crystal & symmetry & method & formation energy per atom [eV atom⁻¹] \\
\hline
BaInBi3 & Pmn21 & r2SCAN+rVV10 & -0.40 \\
PtTl$_{2}$ & I4/mcm & r2SCAN & -0.10 \\
La$_{2}$Y$_{2}$Pb$_{2}$C & I4/mmm & r2SCAN & -0.83 \\
Ti$_{2}$RhIrSb$_{2}$ & Pm & r2SCAN & -0.94 \\
Ti11Fe4Zn9 & Cmmm & r2SCAN & -0.21 \\
Mn3Se4 & P-1 & r2SCAN & -0.80 \\
CsPd$_{2}$F$_{6}$ & Fd$\bar{3}$m & r2SCAN & -1.85 \\
SrYIn & Pnma & r2SCAN & -0.45 \\